Simulation summary

Intact adsorbed pyridine on non-crystalline Si₃N₄ with 4.3 F and 4.3 NH terminations per nm² (surface coverage 0.86 nm⁻²) was studied in r2SCAN on r2SCAN+rVV10 geometries (remark: one small patch, and a learned potential made the glass; the surface is metastable, as it has a lower form), where its vacuum-level shift upon adsorption (vs. the adsorbate-free surface) equals -1.32 eV.
Within r2SCAN on r2SCAN+rVV10 geometries, reacted HBr (split into Br (on Si) and H (on Ge)) on bare Si₀.₅Ge₀.₅(100) slab with surface dimers buckled in a p(2 × 2) pattern (surface coverage 0.82 nm⁻²) (remark: one random arrangement of the alloy; other products may be lower) is found to have a vacuum-level shift upon adsorption (vs. the adsorbate-free surface) of 0.09 eV.
Within r2SCAN on r2SCAN+rVV10 geometries, intact adsorbed Hf(NEt2)4 on hydroxylated monoclinic HfO2(-111), with 2.3 terminal OH and 2.3 bridging OH per nm² (coverage 0.57 per nm²) (remark: at best metastable, as a reacted form is lower) is found to have a vacuum-level shift upon adsorption (vs. the adsorbate-free surface) of -0.16 eV.
Within r2SCAN on r2SCAN+rVV10 geometries, intact adsorbed HfCl4 on hydroxyl-covered anatase TiO₂(001) with a terminal OH density of 4.7 × 10¹⁴ cm⁻² (surface coverage 0.78 nm⁻²) (remark: the real surface's full reconstruction is left out) is found to have a vacuum-level shift upon adsorption (vs. the adsorbate-free surface) of 0.16 eV.
Within r2SCAN on r2SCAN+rVV10 geometries, the adsorbed product of the step O-H* + (O)2SiHCl* → (O)3SiH* + HCl (earlier: SiHCl3 binds at O-H and loses Cl as HCl, then the grafted group loses Cl as HCl to another O-H) on hydroxylated α-Al₂O₃(0001) termination with 15.3 μ-OH/nm² (surface coverage 0.73 nm⁻²) (remark: the product may have lower forms) is found to have a vacuum-level shift upon adsorption (vs. the adsorbate-free surface) of 0.33 eV.